Simulation summary

- reduced-density amorphous InGaZnO4 (ρ = 5.53 g cm⁻³), In atom (bonded to 6 O; to 5 O without the defect; 2.75 Å from the defect) at interstitial H (charge -1; as a hydroxyl; nearest metals Zn at 2.4 Å, Ga at 2.4 Å, Ga at 2.5 Å, Ga at 2.6 Å and In at 2.7 Å): HSE06 on r2SCAN geometries (remark: such values missed their lab check, which had only other elements; a learned potential made the glass; metals trap two of the electrons, and in HSE06 such forms are almost never as stable as charge +1; includes a lasting rearrangement of the glass) C_Q(¹¹⁵In) -220 MHz
- amorphous InGaZnO_x (In/Ga/Zn molar ratio 2/1/1), In atom (bonded to 5 O; 3.81 Å from the defect) at an O vacancy holding two H (charge 0; as two H on metals; the missing O was bonded to 2 In and 2 Zn; nearest metals Zn at 2.0 Å, In at 2.1 Å, In at 2.2 Å, Zn at 2.5 Å and Zn at 3.4 Å): r2SCAN (remark: such values missed their lab check, which had only other elements; a learned potential made the glass; the sign means little, as η is near 1) C_Q(¹¹⁵In) 184 MHz, asymmetry parameter η of the electric field gradient tensor 0.90